Relaxed structures from a DFT study of N on O's site near the interface of SiO2 on the polar faces of GaN

They can include metastable forms and reference structures, such as a clean host or a free molecule. Learned potentials proposed many of the starting structures, and made any amorphous part.

A periodic cell (Ga79H6N76O72Si33, charge +1), relaxed in HSE06:
266
Lattice="11.4786 0 0 -0.4415 11.4701 0 0.483 -0.349 25.1699" pbc="T T T"
N 8.55 7.235 0.514
N 4.619 11.089 0.613
N 9.399 4.19 0.701
N 6.251 4.96 0.717
N 0.143 6.519 0.732
N 5.477 8.002 0.663
N 1.937 0.435 0.824
N 1.042 3.48 0.835
N 3.187 5.831 0.844
N 2.426 8.686 0.823
N 10.775 9.573 0.833
N 10.357 1.191 0.895
N 7.225 1.946 0.868
N 7.769 10.358 0.862
N 4.143 2.747 0.969
Ga 8.059 5.463 1.276
Ga 10.302 7.762 1.324
Ga 7.256 8.552 1.342
Ga 4.187 9.34 1.343
Ga 1.093 10.069 1.337
Ga 6.791 0.127 1.379
Ga 3.759 0.889 1.364
Ga 9.016 2.433 1.437
Ga 2.788 4.018 1.441
Ga 11.145 4.756 1.353
Ga 5.004 6.25 1.434
Ga 0.613 1.699 1.486
Ga 5.916 3.225 1.489
Ga 9.511 10.896 1.504
Ga 1.799 7.013 1.592
N 6.787 0.133 3.336
N 3.717 0.894 3.332
N 11.173 4.733 3.318
N 8.086 5.508 3.25
N 10.286 7.783 3.289
N 7.223 8.54 3.286
N 4.155 9.319 3.306
N 1.071 10.068 3.297
N 0.623 1.681 3.404
N 8.986 2.44 3.379
N 5.906 3.211 3.404
N 2.797 3.987 3.372
N 5.011 6.268 3.353
N 9.46 10.848 3.42
N 1.895 7.023 3.473
Ga 1.948 0.383 3.979
Ga 10.326 1.176 4.028
Ga 7.221 1.914 4.005
Ga 4.12 2.688 3.999
Ga 1.027 3.478 4.004
Ga 9.403 4.24 3.967
Ga 6.349 5.003 4
Ga 3.257 5.749 4.031
Ga 0.102 6.504 4.017
Ga 8.534 7.27 3.965
Ga 5.464 8.051 3.99
Ga 2.391 8.833 4.007
Ga 10.785 9.552 3.98
Ga 7.672 10.327 3.978
Ga 4.589 11.097 3.994
N 1.921 0.385 5.924
N 7.198 1.921 5.936
N 4.105 2.697 5.946
N 1.02 3.465 5.932
N 9.394 4.246 5.913
N 6.333 5.003 5.935
N 8.528 7.278 5.916
N 5.458 8.047 5.936
N 2.379 8.836 5.946
N 10.777 9.559 5.921
N 7.662 10.325 5.927
N 4.575 11.097 5.942
N 10.313 1.168 5.967
N 3.263 5.756 5.951
N 0.132 6.514 5.951
Ga 8.963 2.454 6.543
Ga 1.929 7.036 6.54
Ga 6.786 0.135 6.578
Ga 3.677 0.899 6.566
Ga 0.62 1.675 6.579
Ga 5.883 3.218 6.566
Ga 2.772 3.985 6.581
Ga 11.165 4.717 6.569
Ga 8.08 5.508 6.611
Ga 5.018 6.268 6.612
Ga 10.285 7.799 6.578
Ga 7.219 8.553 6.598
Ga 4.145 9.317 6.606
Ga 1.04 10.09 6.608
Ga 9.44 10.826 6.557
N 6.786 0.139 8.525
N 3.66 0.901 8.508
N 0.625 1.668 8.529
N 8.941 2.454 8.466
N 5.863 3.229 8.505
N 2.732 4.005 8.511
N 11.157 4.708 8.501
N 1.945 7.042 8.459
N 10.279 7.799 8.516
N 9.453 10.813 8.499
N 8.052 5.506 8.567
N 5.012 6.27 8.559
N 7.22 8.557 8.551
N 4.151 9.314 8.566
N 1.034 10.093 8.571
Ga 10.287 1.173 9.024
Ga 0.174 6.517 9.025
Ga 7.184 1.948 9.133
Ga 4.068 2.726 9.067
Ga 4.565 11.135 9.129
Ga 1.926 0.398 9.241
Ga 0.992 3.455 9.211
Ga 9.388 4.216 9.15
Ga 3.233 5.769 9.194
Ga 8.529 7.28 9.218
Ga 5.482 8.025 9.227
Ga 2.354 8.794 9.156
Ga 10.761 9.545 9.224
Ga 7.695 10.343 9.176
Ga 6.283 4.982 9.26
N 10.246 1.186 10.898
N 3.996 2.761 10.942
N 0.231 6.521 10.889
N 7.136 1.958 11.073
N 9.366 4.206 11.084
N 3.239 5.766 11.111
N 2.392 8.799 11.097
N 7.754 10.371 11.117
N 4.544 11.155 11.098
N 0.906 3.431 11.226
N 8.521 7.268 11.184
N 5.495 8.053 11.235
N 10.795 9.487 11.246
N 1.94 0.409 11.291
N 6.223 4.959 11.267
Ga 4.144 9.348 11.478
Ga 11.111 4.847 11.628
Ga 6.809 0.162 11.689
Ga 3.761 1.05 11.733
Ga 0.444 1.574 11.71
Ga 8.93 2.414 11.668
Ga 5.729 3.12 11.715
Ga 10.357 7.598 11.685
Ga 9.548 10.91 11.686
Ga 2.73 3.999 11.792
Ga 8.027 5.451 11.783
Ga 1.908 7 11.795
Ga 7.282 8.619 11.882
Ga 1.1 10.03 11.902
Ga 4.916 6.274 11.981
O 10.617 6.055 13.075
O 10.943 0.325 13.191
O 4.89 2.047 13.18
H 2.754 3.933 13.318
H 1.693 6.919 13.307
O 8.924 1.98 13.424
O 6.178 11.275 13.416
O 8.174 5.313 13.571
O 1.432 9.706 13.637
O 7.418 8.932 13.669
O 4.745 6.431 13.801
Si 9.802 0.921 14.253
Si 9.591 5.582 14.26
Si 7.057 10.343 14.379
O 8.463 11.123 14.738
Si 4.939 2.415 14.782
O 6.019 3.636 14.884
Si 2.332 9.482 14.932
O 3.52 10.604 14.889
O 10.129 4.245 14.961
O 3.072 8.051 15.018
Si 3.882 6.659 15.148
O 3.475 2.866 15.285
O 2.796 5.444 15.315
O 9.586 6.81 15.313
O 10.549 1.671 15.471
O 5.418 1.175 15.679
O 0.955 3.473 15.676
O 6.065 10.208 15.667
Si 10.866 3.193 15.932
Si 2.471 3.975 15.901
Si 4.709 11.062 15.895
O 7.319 5.819 16.049
Si 6.738 4.293 16.181
O 1.436 9.673 16.248
Si 8.459 6.924 16.452
O 4.737 6.736 16.566
O 7.873 3.279 16.708
O 8.089 8.491 16.654
O 10.344 9.92 16.735
O 5.593 4.401 17.327
Si 0.323 9.586 17.377
Si 8.902 9.663 17.433
O 4.184 10.832 17.405
O 10.323 3.343 17.469
O 2.642 4.026 17.485
O 7.965 10.961 17.649
Si 5.212 5.883 17.88
O 9.038 6.464 17.89
Si 8.796 3.185 18.043
O 0.284 8.083 18.017
O 0.706 10.713 18.493
O 6.532 6.374 18.74
O 8.563 1.795 18.815
Si 4.796 -0.087 18.905
Si 2.655 4.831 18.861
O 3.989 5.755 18.929
O 9.322 9.235 18.948
Si 7.914 0.328 18.956
O 1.345 5.774 19.014
O 6.322 0.383 19.099
O 3.873 1.225 19.148
O 8.325 4.33 19.099
Si 8.077 5.932 19.078
Si 0.849 7.284 19.304
O 2.165 8.123 19.727
O 3.948 10.147 19.899
Si 1.044 -0.186 20.003
O 2.707 3.651 19.95
O 1.528 1.34 20.199
Si 2.977 2.085 20.194
Si 9.317 10.103 20.316
O 8.011 11.044 20.297
O 8.57 6.567 20.48
O 11.186 7.189 20.476
O 10.562 11.113 20.499
Si 2.746 9.332 20.602
O 1.557 10.376 20.946
Si 9.765 7.371 21.22
O 9.382 8.932 21.417
O 3.796 2.115 21.582
O 3.117 8.648 22.03
O 5.557 0.362 22.513
Si 4.746 1.707 22.792
O 9.77 6.797 22.784
O 0.806 7.79 23.264
Si 2.193 8.6 23.349
O 5.586 2.986 23.409
O 5.577 8.832 23.366
O 2.363 5.354 23.54
O 9.878 2.213 23.62
O 8.452 4.365 23.584
O 11.135 4.592 23.595
O 7.187 6.502 23.648
O 1.165 1.013 23.663
O 4.929 6.125 23.701
O 7.766 -0.317 23.834
O 8.272 8.63 23.831
O 2.026 10.137 23.839
Ga 5.579 10.627 23.77
O 9.922 10.614 23.834
Ga 6.682 4.374 23.948
Ga 0.681 6.046 23.883
Si 8.697 7.091 23.944
O 3.705 1.159 23.966
Ga 10.909 0.844 24.095
Si 9.862 3.746 24.051
Si 5.874 7.455 24.065
Si 2.413 0.233 24.238
Si 8.465 10.155 24.271
Si 3.457 6.095 24.394
N 3.093 7.811 24.625
H 7.733 1.556 25.016
H 1.537 3.095 24.984
H 11.189 9.306 24.985
H 4.667 2.449 25.125

A periodic cell (Ga79H6N76O72Si33, net moment 1 μB), relaxed in HSE06:
266
Lattice="11.4786 0 0 -0.4415 11.4701 0 0.483 -0.349 25.1699" pbc="T T T"
N 8.487 7.215 0.496
N 9.429 4.177 0.691
N 0.168 6.477 0.743
N 5.45 8.027 0.742
N 4.639 11.1 0.68
N 1.955 0.343 0.829
N 1.07 3.432 0.845
N 6.277 4.89 0.769
N 3.259 5.711 0.807
N 10.766 9.543 0.837
N 10.391 1.169 0.878
N 7.251 1.933 0.917
N 7.752 10.36 0.89
N 4.159 2.677 0.996
N 2.399 8.761 1.129
Ga 8.056 5.431 1.255
Ga 10.288 7.718 1.274
Ga 6.801 0.127 1.428
Ga 3.756 0.844 1.408
Ga 9.049 2.419 1.42
Ga 11.171 4.716 1.359
Ga 5.036 6.212 1.416
Ga 7.242 8.543 1.35
Ga 4.196 9.355 1.404
Ga 1.043 10.054 1.447
Ga 0.652 1.645 1.46
Ga 5.925 3.186 1.536
Ga 2.824 3.956 1.465
Ga 1.903 6.946 1.451
Ga 9.503 10.878 1.49
N 11.185 4.706 3.322
N 8.099 5.486 3.257
N 10.287 7.761 3.268
N 7.231 8.526 3.307
N 6.79 0.121 3.384
N 3.709 0.87 3.379
N 0.635 1.657 3.396
N 9.002 2.422 3.379
N 2.809 3.954 3.398
N 5.023 6.251 3.358
N 1.919 6.992 3.4
N 4.164 9.316 3.37
N 1.038 10.062 3.389
N 9.457 10.834 3.42
N 5.908 3.182 3.453
Ga 1.942 0.371 4.018
Ga 10.337 1.158 4.02
Ga 7.24 1.9 4.021
Ga 4.126 2.663 4.027
Ga 1.035 3.452 4.001
Ga 9.412 4.225 3.961
Ga 6.358 4.987 3.995
Ga 3.265 5.734 4.012
Ga 0.13 6.493 3.966
Ga 8.541 7.246 3.955
Ga 5.473 8.029 3.995
Ga 2.385 8.796 3.992
Ga 10.757 9.524 3.995
Ga 7.675 10.309 3.988
Ga 4.592 11.087 4.033
N 1.021 3.448 5.936
N 9.399 4.233 5.916
N 6.337 4.991 5.943
N 3.264 5.744 5.947
N 0.141 6.505 5.926
N 8.532 7.263 5.919
N 2.377 8.815 5.949
N 10.765 9.541 5.94
N 7.665 10.313 5.944
N 1.919 0.375 5.96
N 10.318 1.153 5.971
N 7.209 1.909 5.958
N 4.108 2.681 5.976
N 5.462 8.033 5.952
N 4.577 11.087 5.981
Ga 8.972 2.443 6.545
Ga 1.931 7.021 6.534
Ga 6.792 0.123 6.589
Ga 3.676 0.887 6.587
Ga 0.617 1.665 6.59
Ga 5.89 3.207 6.568
Ga 2.772 3.976 6.577
Ga 11.17 4.712 6.553
Ga 8.084 5.495 6.605
Ga 5.019 6.253 6.608
Ga 10.289 7.776 6.571
Ga 7.223 8.537 6.598
Ga 4.142 9.298 6.607
Ga 1.038 10.069 6.604
Ga 9.44 10.814 6.564
N 6.788 0.131 8.541
N 3.657 0.893 8.529
N 0.622 1.662 8.543
N 8.944 2.447 8.473
N 5.864 3.222 8.513
N 2.729 4.001 8.512
N 11.157 4.702 8.495
N 1.944 7.034 8.46
N 10.279 7.787 8.517
N 9.453 10.807 8.511
N 8.052 5.498 8.569
N 5.009 6.261 8.562
N 7.22 8.548 8.558
N 4.147 9.304 8.578
N 1.032 10.082 8.577
Ga 10.285 1.167 9.031
Ga 0.175 6.509 9.02
Ga 7.185 1.942 9.133
Ga 4.066 2.723 9.063
Ga 9.39 4.211 9.145
Ga 4.565 11.125 9.132
Ga 1.921 0.388 9.243
Ga 0.991 3.452 9.208
Ga 3.231 5.762 9.193
Ga 8.529 7.272 9.215
Ga 5.481 8.016 9.225
Ga 2.351 8.785 9.161
Ga 10.76 9.536 9.223
Ga 7.695 10.333 9.18
Ga 6.283 4.977 9.255
N 10.242 1.184 10.906
N 3.989 2.762 10.939
N 0.23 6.518 10.885
N 7.133 1.958 11.076
N 9.364 4.205 11.084
N 3.235 5.764 11.112
N 2.386 8.798 11.11
N 7.752 10.367 11.123
N 4.54 11.152 11.105
N 0.902 3.43 11.228
N 8.518 7.266 11.185
N 5.493 8.049 11.239
N 1.934 0.405 11.298
N 6.22 4.959 11.267
N 10.791 9.485 11.251
Ga 4.142 9.344 11.479
Ga 11.108 4.846 11.624
Ga 6.806 0.161 11.685
Ga 3.755 1.05 11.725
Ga 0.441 1.574 11.711
Ga 8.926 2.413 11.669
Ga 5.724 3.122 11.708
Ga 10.355 7.597 11.681
Ga 9.545 10.907 11.689
Ga 2.726 3.998 11.793
Ga 8.024 5.45 11.777
Ga 1.903 6.996 11.796
Ga 7.279 8.615 11.883
Ga 1.093 10.029 11.915
Ga 4.911 6.272 11.979
O 10.613 6.067 13.067
O 10.939 0.331 13.198
O 4.875 2.077 13.174
H 2.744 3.934 13.321
H 1.679 6.914 13.307
O 8.917 1.984 13.427
O 6.181 11.282 13.414
O 8.171 5.32 13.568
O 7.406 8.931 13.674
O 1.38 9.724 13.664
O 4.722 6.429 13.799
Si 9.796 0.925 14.255
Si 9.589 5.594 14.251
Si 7.052 10.346 14.38
O 8.462 11.122 14.736
Si 4.936 2.461 14.769
O 3.508 10.631 14.845
O 6.006 3.691 14.854
O 10.139 4.255 14.936
Si 2.318 9.508 14.935
O 3.058 8.075 14.981
Si 3.854 6.679 15.138
O 3.482 2.9 15.315
O 2.77 5.465 15.329
O 9.583 6.822 15.302
O 10.532 1.682 15.477
O 5.445 1.211 15.629
O 0.951 3.469 15.666
O 6.047 10.225 15.66
Si 4.7 11.106 15.848
Si 10.859 3.207 15.923
Si 2.456 3.995 15.922
O 7.283 5.892 16.016
Si 6.716 4.361 16.15
O 1.47 9.679 16.287
Si 8.447 6.971 16.428
O 4.699 6.782 16.557
O 8.122 8.549 16.626
O 7.863 3.358 16.674
O 10.387 9.968 16.743
O 5.561 4.447 17.288
O 4.14 10.939 17.342
Si 0.347 9.599 17.416
Si 8.937 9.712 17.422
O 10.307 3.391 17.451
O 2.579 4.053 17.51
O 7.998 11.01 17.615
Si 5.168 5.919 17.865
O 9.002 6.497 17.867
Si 8.775 3.243 18.015
O 0.247 8.085 18.031
O 0.741 10.707 18.547
O 6.49 6.414 18.707
O 8.544 1.848 18.77
Si 4.794 -0.028 18.852
Si 7.927 0.37 18.92
Si 2.619 4.85 18.896
O 3.949 5.783 18.914
O 9.335 9.29 18.941
O 6.335 0.395 19.036
O 8.292 4.375 19.077
O 1.305 5.786 19.079
Si 8.031 5.976 19.054
O 3.915 1.298 19.163
Si 0.793 7.301 19.346
O 2.104 8.155 19.726
O 3.922 10.168 19.755
O 2.719 3.675 19.987
Si 1.092 -0.184 20.065
O 1.587 1.344 20.253
Si 3.026 2.115 20.254
Si 9.328 10.15 20.319
O 8.044 11.121 20.267
O 8.501 6.628 20.441
O 11.122 7.219 20.516
Si 2.786 9.355 20.549
O 10.6 11.122 20.534
O 1.618 10.385 20.997
Si 9.675 7.401 21.238
O 9.331 8.975 21.411
O 3.873 2.156 21.628
O 3.372 8.644 21.851
O 5.4 0.106 22.36
Si 4.786 1.517 22.785
O 9.581 6.814 22.773
Si 2.775 8.328 23.307
O 1.331 7.614 23.39
O 5.71 9.012 23.418
O 5.9 2.418 23.535
O 11.034 4.732 23.541
O 5.007 4.865 23.541
O 1.227 0.48 23.572
O 10.082 2.254 23.582
O 8.384 4.317 23.636
O 2.343 4.937 23.683
O 6.923 6.619 23.701
O 9.874 10.619 23.839
Ga 5.576 10.739 23.827
O 7.765 -0.198 23.9
Ga 0.832 5.931 23.938
Si 8.489 7.102 23.933
O 8.255 8.675 23.857
O 3.715 1.035 23.966
Si 9.86 3.774 24.031
Ga 6.59 4.109 23.972
N 3.958 7.23 23.995
O 2.593 9.856 23.971
Ga 10.997 0.798 24.069
Si 5.654 7.626 24.141
Si 2.557 -0.063 24.23
Si 3.728 5.524 24.185
Si 8.417 10.194 24.291
H 1.617 3.112 24.995
H 11.219 9.306 24.99
H 7.696 1.526 25.065
H 4.716 2.334 25.149

A periodic cell (Ga79H6N76O72Si33, charge -1), relaxed in HSE06:
266
Lattice="11.4786 0 0 -0.4415 11.4701 0 0.483 -0.349 25.1699" pbc="T T T"
N 8.485 7.214 0.504
N 9.431 4.177 0.704
N 5.443 8.026 0.735
N 4.629 11.097 0.691
N 1.952 0.342 0.826
N 6.281 4.887 0.779
N 3.255 5.72 0.803
N 0.169 6.478 0.767
N 10.387 1.169 0.89
N 7.247 1.927 0.928
N 1.067 3.431 0.857
N 10.76 9.548 0.853
N 7.747 10.36 0.895
N 4.152 2.679 1.012
N 2.372 8.771 1.04
Ga 8.056 5.432 1.26
Ga 10.294 7.724 1.279
Ga 7.221 8.545 1.348
Ga 6.785 0.117 1.432
Ga 3.747 0.838 1.412
Ga 9.045 2.418 1.425
Ga 11.177 4.723 1.369
Ga 5.027 6.218 1.406
Ga 1.923 7.03 1.437
Ga 4.104 9.325 1.376
Ga 1.084 10.009 1.441
Ga 0.658 1.637 1.462
Ga 5.92 3.183 1.541
Ga 2.819 3.976 1.465
Ga 9.503 10.872 1.494
N 11.179 4.704 3.336
N 8.097 5.486 3.266
N 10.284 7.762 3.28
N 7.23 8.525 3.311
N 6.786 0.123 3.392
N 3.704 0.87 3.389
N 0.63 1.661 3.403
N 8.997 2.424 3.388
N 2.808 3.952 3.406
N 5.021 6.25 3.359
N 1.914 6.975 3.417
N 4.176 9.318 3.378
N 1.018 10.08 3.411
N 9.447 10.837 3.428
N 5.905 3.182 3.462
Ga 2.38 8.797 3.928
Ga 1.934 0.368 4.018
Ga 10.334 1.158 4.016
Ga 7.236 1.898 4.02
Ga 4.12 2.661 4.023
Ga 1.033 3.454 3.999
Ga 9.409 4.226 3.962
Ga 6.352 4.99 3.99
Ga 3.259 5.737 4.008
Ga 0.135 6.495 3.961
Ga 8.54 7.249 3.952
Ga 5.465 8.034 3.987
Ga 10.756 9.53 3.994
Ga 7.668 10.308 3.984
Ga 4.587 11.077 4.027
N 1.018 3.449 5.942
N 9.396 4.232 5.924
N 6.335 4.99 5.946
N 0.135 6.504 5.934
N 8.528 7.263 5.925
N 2.374 8.817 5.932
N 10.757 9.542 5.949
N 7.661 10.313 5.949
N 1.917 0.38 5.97
N 10.315 1.154 5.976
N 7.206 1.909 5.963
N 4.106 2.682 5.98
N 3.264 5.742 5.953
N 5.461 8.03 5.957
N 4.574 11.089 5.987
Ga 8.969 2.443 6.541
Ga 11.168 4.714 6.548
Ga 1.93 7.028 6.514
Ga 6.787 0.123 6.584
Ga 3.674 0.887 6.581
Ga 0.614 1.666 6.585
Ga 5.887 3.208 6.562
Ga 2.771 3.978 6.571
Ga 8.08 5.495 6.601
Ga 5.016 6.253 6.601
Ga 10.285 7.776 6.566
Ga 7.218 8.537 6.592
Ga 4.132 9.296 6.587
Ga 1.039 10.065 6.583
Ga 9.436 10.815 6.56
N 6.786 0.131 8.543
N 3.656 0.894 8.532
N 0.618 1.663 8.546
N 8.941 2.447 8.475
N 5.862 3.222 8.515
N 2.728 4.001 8.514
N 11.155 4.702 8.497
N 1.942 7.034 8.453
N 10.275 7.787 8.52
N 9.449 10.808 8.513
N 8.049 5.498 8.572
N 5.008 6.26 8.564
N 7.218 8.549 8.56
N 4.144 9.303 8.575
N 1.029 10.082 8.572
Ga 10.282 1.167 9.026
Ga 0.175 6.51 9.011
Ga 7.182 1.942 9.129
Ga 4.064 2.723 9.058
Ga 9.387 4.212 9.14
Ga 2.347 8.785 9.147
Ga 4.563 11.124 9.12
Ga 1.918 0.385 9.229
Ga 0.99 3.453 9.199
Ga 3.228 5.764 9.183
Ga 8.526 7.272 9.21
Ga 5.478 8.016 9.214
Ga 10.759 9.537 9.211
Ga 7.692 10.333 9.176
Ga 6.281 4.977 9.25
N 10.24 1.184 10.906
N 3.988 2.761 10.938
N 0.228 6.518 10.88
N 7.132 1.957 11.076
N 9.362 4.204 11.084
N 3.233 5.765 11.108
N 2.382 8.798 11.103
N 7.75 10.367 11.124
N 4.539 11.151 11.102
N 0.902 3.432 11.226
N 8.515 7.266 11.187
N 5.491 8.049 11.237
N 10.79 9.486 11.247
N 1.932 0.404 11.295
N 6.218 4.959 11.268
Ga 4.138 9.342 11.463
Ga 11.107 4.846 11.616
Ga 6.803 0.16 11.68
Ga 3.751 1.047 11.712
Ga 0.444 1.578 11.695
Ga 8.925 2.413 11.666
Ga 5.722 3.122 11.704
Ga 10.354 7.599 11.669
Ga 9.544 10.906 11.685
Ga 2.725 3.999 11.787
Ga 8.022 5.449 11.774
Ga 1.901 6.997 11.787
Ga 7.276 8.616 11.88
Ga 1.092 10.028 11.907
Ga 4.91 6.273 11.972
O 10.617 6.061 13.066
O 10.931 0.32 13.2
O 4.874 2.08 13.177
H 2.742 3.938 13.316
H 1.681 6.917 13.3
O 6.623 -0.177 13.414
O 8.92 1.989 13.428
O 8.173 5.316 13.567
O 7.4 8.937 13.673
O 1.385 9.726 13.659
O 4.723 6.424 13.797
Si 9.591 5.593 14.246
Si 9.794 0.924 14.253
Si 7.048 10.352 14.378
O 8.455 11.129 14.743
Si 4.935 2.462 14.769
O 6.009 3.689 14.857
O 10.137 4.259 14.946
Si 2.317 9.508 14.933
O 3.503 10.636 14.854
O 3.065 8.078 14.978
Si 3.857 6.68 15.135
O 3.482 2.906 15.316
O 2.768 5.469 15.329
O 9.582 6.825 15.294
O 10.535 1.682 15.474
O 5.438 1.213 15.636
O 0.951 3.471 15.67
O 6.043 10.228 15.659
Si 10.859 3.206 15.925
Si 2.456 4 15.924
Si 4.696 11.106 15.856
O 7.285 5.891 16.013
Si 6.719 4.361 16.151
O 1.466 9.67 16.283
Si 8.45 6.97 16.425
O 4.702 6.78 16.554
O 8.123 8.547 16.629
O 7.866 3.359 16.675
O 10.388 9.963 16.744
O 5.566 4.448 17.29
Si 0.35 9.598 17.421
Si 8.938 9.711 17.426
O 4.143 10.928 17.351
O 10.309 3.383 17.454
O 2.582 4.06 17.511
O 8 11.01 17.616
Si 5.174 5.921 17.866
O 9.008 6.49 17.86
Si 8.775 3.241 18.019
O 0.25 8.086 18.039
O 0.744 10.717 18.539
O 6.498 6.417 18.701
O 8.539 1.847 18.771
Si 4.793 -0.038 18.865
Si 7.927 0.365 18.925
Si 2.625 4.851 18.902
O 3.956 5.785 18.913
O 9.335 9.29 18.943
O 6.336 0.385 19.038
O 8.296 4.376 19.077
O 1.312 5.788 19.081
Si 8.04 5.979 19.054
O 3.919 1.296 19.157
Si 0.804 7.306 19.356
O 2.114 8.16 19.723
O 3.92 10.165 19.77
O 2.729 3.672 19.984
Si 1.101 -0.182 20.065
O 1.602 1.344 20.256
Si 3.045 2.113 20.262
Si 9.336 10.151 20.322
O 8.047 11.118 20.268
O 8.512 6.636 20.434
O 11.129 7.217 20.519
O 10.602 11.133 20.518
Si 2.79 9.345 20.581
O 1.61 10.377 20.993
Si 9.684 7.401 21.25
O 9.348 8.977 21.411
O 3.912 2.161 21.617
O 3.363 8.625 21.869
O 5.375 0.087 22.38
Si 4.8 1.515 22.799
O 9.582 6.81 22.773
O 1.352 7.626 23.425
Si 2.808 8.333 23.367
O 5.736 9.012 23.424
O 5.955 2.38 23.53
O 1.225 0.498 23.573
O 10.101 2.267 23.585
O 8.396 4.316 23.643
O 4.998 4.772 23.555
O 11.04 4.753 23.561
O 2.343 4.926 23.689
O 6.936 6.607 23.695
O 9.86 10.635 23.834
O 7.751 -0.203 23.905
Si 8.495 7.097 23.943
N 4.017 7.173 23.898
O 8.277 8.673 23.859
O 2.634 9.921 23.886
Ga 5.555 10.728 23.856
O 3.7 1.091 23.969
Si 9.874 3.783 24.045
Ga 6.605 4.085 23.986
Ga 0.854 5.944 23.974
Ga 11 0.803 24.085
Si 5.662 7.614 24.126
Si 2.564 -0.043 24.226
Si 3.743 5.505 24.173
Si 8.409 10.195 24.296
H 1.615 3.116 25.007
H 11.226 9.3 25.005
H 7.687 1.518 25.076
H 4.693 2.331 25.165
